DFT results

compound; theory; remark; charge on the tantalum centre in the product by Hirshfeld partitioning [e]; charge on the silicon centre in the product by Hirshfeld partitioning [e]
homogeneous gas reaction TaF5 + SiH2 → Ta(SiH2F)F4 (bond insertion); ωB97X-D3(BJ); -; 0.84; 0.30
homogeneous gas reaction Ta(CH3)3Cl2 + SiH2 → Ta(SiH2Cl)(CH3)3Cl (bond insertion); ωB97X-D3(BJ); the bond is only partly broken in the product; 0.53; 0.19